Task: estimate the r2SCAN+D4 result for Hg9O8F2 (space group P-1, No. 2) (treated as non-magnetic).
Answer: theoretical direct gap E_g^dir 1.63 eV

Q: What does HSE06 give for antifluorite dilithium telluride?
A: The theoretical direct gap E_g^dir is 3.98 eV.

Task: estimate the HSE06 result for ZrI3 (space group Pmmn).
Answer: theoretical direct gap E_g^dir 0.98 eV

Task: estimate the HSE06 result for PbFeO4B (space group Pnma, No. 62).
Answer: theoretical direct gap E_g^dir 3.58 eV and ρ_calc 5.97 g/cc